Simulation summary

Compound; Symmetry; Case; Theory; Result
ordered MnIn0.5Ga0.5; #123; in the Ti2InGa lattice; HISS; lowest zone-center optical phonon frequency (negative if imaginary) 84.42 1/cm
Hg2ZnCd3Se6; #1; -; PET-OMat-S (machine-learned potential); "transverse elastic wave velocity in the polycrystal 1.641 km/s; ΘD (elastic) 178.4 K"